We ran DFT (r2SCAN) on Mg6AgZn5 [Cmmm] and found that its absorption cross section per unit volume of a small sphere in water from 400 to 700 nm is 7.8 μm²/μm³ and its absorption cross section per unit volume of a small sphere in water from 700 to 1350 nm is 1.2 μm²/μm³.

When PdScP [Pnma] is calculated with DFT (r2SCAN), the absorption cross section per unit volume of a small sphere in water from 400 to 700 nm is 11 μm²/μm³ and the absorption cross section per unit volume of a small sphere in water from 700 to 1350 nm is 2.8 μm²/μm³.

When MgZn2-type Tc2Ho is calculated with DFT (r2SCAN), the absorption cross section per unit volume of a small sphere in water from 400 to 700 nm is 11 μm²/μm³ and the absorption cross section per unit volume of a small sphere in water from 700 to 1350 nm is 3.0 μm²/μm³.

We ran DFT (r2SCAN) on ordered RhSb0.75As0.25 [Pm] and found that its absorption cross section per unit volume of a small sphere in water from 400 to 700 nm is 13 μm²/μm³ and its absorption cross section per unit volume of a small sphere in water from 700 to 1350 nm is 5.0 μm²/μm³.

We ran DFT (r2SCAN) on Zr2GaC [R-3m] and found that its absorption cross section per unit volume of a small sphere in water from 400 to 700 nm is 14 μm²/μm³ and its absorption cross section per unit volume of a small sphere in water from 700 to 1350 nm is 5.2 μm²/μm³.

We ran DFT (r2SCAN) on Zn8Ag3Mg [P3m1] and found that its absorption cross section per unit volume of a small sphere in water from 400 to 700 nm is 8.9 μm²/μm³ and its absorption cross section per unit volume of a small sphere in water from 700 to 1350 nm is 3.2 μm²/μm³.

We ran DFT (r2SCAN) on Zn5PdIr [P4/mmm] and found that its absorption cross section per unit volume of a small sphere in water from 400 to 700 nm is 23 μm²/μm³ and its absorption cross section per unit volume of a small sphere in water from 700 to 1350 nm is 3.8 μm²/μm³.

When Sn2CuNi4Y [R-3m] is calculated with DFT (r2SCAN), the absorption cross section per unit volume of a small sphere in water from 400 to 700 nm is 26 μm²/μm³ and the absorption cross section per unit volume of a small sphere in water from 700 to 1350 nm is 5.9 μm²/μm³.

We ran DFT (r2SCAN) on Ca4InSnN2 [Amm2] and found that its absorption cross section per unit volume of a small sphere in water from 400 to 700 nm is 22 μm²/μm³ and its absorption cross section per unit volume of a small sphere in water from 700 to 1350 nm is 3.9 μm²/μm³.

We ran DFT (r2SCAN) on FeMnVSi [F-43m] and found that its absorption cross section per unit volume of a small sphere in water from 400 to 700 nm is 4.8 μm²/μm³ and its absorption cross section per unit volume of a small sphere in water from 700 to 1350 nm is 0.70 μm²/μm³.

When TaHS [P-3m1] is calculated with r²SCAN+rVV10, the absorption cross section per unit volume of a small sphere in water from 400 to 700 nm is 8.2 μm²/μm³ and the absorption cross section per unit volume of a small sphere in water from 700 to 1350 nm is 3.1 μm²/μm³.

We ran DFT (r2SCAN) on AlCaAs [Pnma] and found that its absorption cross section per unit volume of a small sphere in water from 400 to 700 nm is 8.6 μm²/μm³ and its absorption cross section per unit volume of a small sphere in water from 700 to 1350 nm is 4.8 μm²/μm³.